First-principles data

Crystal, Case, Method, Remark, Zn 2p3/2 chemical shift referenced to the substrate's own Zn 2p3/2 line [eV]
"fluorinated ZnO(101̄0) surface of wurtzite, 11.9 F per nm²", "surface Zn atom (bonded to 2 F and O, and to 2 F of the adsorbate; 2.6 Å below the adsorbate-free surface's top heavy atom) beside reacted MoF6 (split into F5MoO (with O from the slab, on Zn) and F (on Zn)), adsorbed at an areal density of 0.75/nm²", HSE06 ΔSCF on r2SCAN+rVV10 geometries, "its lab check passed, but had no case like this; the surface is metastable, as it has a lower form; other products may be lower", 1.07